compound & system & functional & remark & ligand uptake energy (negative = exothermic) [eV] \\
\hline
fluorinated β-Ga2O3(010), with 11.6 F per nm² & reaction Ga(NMe2)2* + F* + Ga(NMe2)3(g) → Ga(NMe2)3* + GaF(NMe2)2(g) at a top Ga atom (originally bonded to 3 F and 2 O), 1.37 nm² cell & r2SCAN+rVV10 & not checked against measurements; a state may be metastable; the surface is metastable, as it has a lower form & 0.24 \\